DFT results

We ran DFT (r2SCAN) on intermetallic Y₂AuAl (space group P4/mmm, #123) and found that its absorption of a small sphere in water (400 to 700 nm) is 18 μm²/μm³ and its absorption of a small sphere in water (700 to 1350 nm) is 5.2 μm²/μm³.